[r2SCAN with HSE06 band edges] foordite SnNb2O6, Nb_Sn center, at the defect's most favorable μ limit (remark: further charges may be stable): charge-state +3 formation energy (E_F at the VB maximum) = -2.18 eV, charge-state +2 formation energy (E_F at the VB maximum) = -0.83 eV, charge-state +1 formation energy (E_F at the VB maximum) = 0.93 eV
[r2SCAN with HSE06 band edges] 4H-SiC, Cu_i center, at the defect's most favorable μ limit: charge-state +1 formation energy (E_F at the VB maximum) = 3.23 eV